{"formula": "gas-phase adduct of Ta(CH3O)2I3 with CH3OH preceding protonolysis to Ta(CH3O)3I2 and HI", "case": "singlet state", "xc": "ωB97X-D3(BJ)", "H-I distance (bond that the reaction forms) [Å]": 2.63, "H-I Mayer bond order (bond that the reaction forms)": 0.05}
{"formula": "transition state for the gas-phase protolysis reaction HfI4 + HBr → HfBrI3 + HI", "case": "singlet-state reaction", "xc": "ωB97X-D3(BJ)", "H-I distance (forming bond) [Å]": 1.85, "H-I Mayer bond order (forming bond)": 0.52}